ScZr3N [Pm-3m] was studied in PBEsol, where its formation energy equals -0.79 eV per atom.
indium selenide (InSe3) [P1, no. 1] was studied in r2SCAN, where its formation energy equals -0.38 eV per atom.
Within r2SCAN, Sc2Pt3Al5 intermetallic [Cmc21, no. 36] is found to have a density of 7.97 g/cm³, an energy above competing phases of 29 meV/atom, a cohesive energy of 5.37 eV/atom and a states at Fermi level of 0.42 per eV per atom.
Ba10Sb4O3 [I4/mmm, no. 139] was studied in r2SCAN, where its bulk modulus equals 40 GPa.